When Si substituting for Al at the metastable form of the coincidence interface of Al-terminated θ-CuAl2(001) with N-terminated WC-type TaN(0001) (one solute atom per 1.08 nm², matched at 3:15 surface cells, rotated by 15°, TaN strained by 0.1% and -3.7%) is calculated with GGA-PBEsol (remark: not checked against measurements; an idealized interface, with no sites tried inside the TaN; the clean interface may be only metastable; a lower structure may exist), the segregation energy from a substitutional site in bulk CuAl2 (negative if bound) (most stable site) is -0.29 eV.